DFT results

SO3 (space group P21/c), +3% biaxial strain in the (010) plane, other dimensions held by r2SCAN+D3(BJ) => lowest optical phonon at the zone centre (negative if imaginary) 38.56 cm⁻¹
GeInSbSe (space group P3m1, no. 156) by SevenNet-0+D3(BJ) (machine-learned potential) => shear modulus (Hill average) 8.77 GPa, Young's modulus (Hill average) 24.10 GPa, elastic constant C11 55.13 GPa, elastic constant C12 27.98 GPa, elastic constant C13 19.46 GPa, elastic constant C33 46.68 GPa
tau-manganese aluminum, -1.6% biaxial strain parallel to (110) by DFT (PBEsol) => volume 12.5 Å³/atom
RbKScF₅ (space group Pmmm, no. 47), in the unit cell of RbKAlF₅ by DFT (PBEsol) (remark: without LO-TO splitting) => highest zone-center phonon 818 cm-1
BeMgSe2 (space group P-4m2) by DFT (PBEsol) => hole mass (harmonic mean over directions) 0.445 m_e, shear modulus (Hill average) 25.38 GPa, Young's modulus (Hill average) 66.87 GPa, elastic constant C11 104.5 GPa, elastic constant C12 24.25 GPa
HfPt₃S₈ (space group P3̄m1, no. 164), +1.5% biaxial strain parallel to (0001) by HISS+SOC => theoretical smallest direct gap 2.106 eV
WAl (space group I4₁/amd, no. 141) by DFT (PBEsol) => resistivity at 300 K 23.9 μΩ cm
In₂GeS (space group R3̄m, no. 166) by DFT-LDA => density of states within about 0.2 eV of the Fermi level 0.424 states/eV per atom, mean Fermi velocity 7.851 10⁵ m/s